First-principles data

formula & symmetry & system & method & remark & result \\
\hline
pyrochlore Lu2Ti2O7 & Fd-3m & at 1.5 GPa & DFT (r2SCAN) & - & relative permittivity εr (electronic contribution, averaged over directions) 5.473; isotropically averaged refractive index n(λ → ∞) 2.339; signed birefringence (nε − nω) 0.000 \\
ordered Ba0.25Ca0.75Se & P4/mmm & - & AM05 & - & Debye temperature from elastic constants 284.5 K \\
TiPt2S2Se4 & P3m1 & at 1 GPa & rVV10 & - & mean density of states in a window of roughly ±0.2 eV centred on EF 0.284 states/eV per atom \\
Cd3Zn3SeTe5 & P3m1 & at 1 GPa & Stillinger-Weber (force field) & - & V/N 29.4 Å³/atom \\
BaZrN2 & I-42d & - & PET-OMat-S (machine-learned potential) & - & incompressibility 79 GPa \\
ordered CdSe0.8Te0.2 & R-3m & - & DFT (r2SCAN) & without LO-TO splitting & highest optical phonon frequency at Γ 166 cm⁻¹ \\
Ti6C5 & C2/m & - & DFT (r2SCAN) & - & ΔHf -1.04 eV atom⁻¹ \\
GaAlSb2 & I-42d & - & DFT (r2SCAN) & - & incompressibility 55 GPa \\